1. hydroxylated m-HfO2(-111) slab with 2.3 singly coordinated and 2.3 bridge-bonded OH groups per nm² of surface, Zn atom (bonded to 2 C, and to 2 O of the surface) of intact adsorbed ZnEt2, θ = 0.76 nm⁻²: r2SCAN+rVV10 shortest bond length Zn-C 1.99 Å, longest bond length Zn-C 2.07 Å, shortest bond length Zn-O (to the surface) 2.05 Å, longest bond length Zn-O (to the surface) 2.14 Å, height above the adsorbate-free surface's top heavy atom 0.5 Å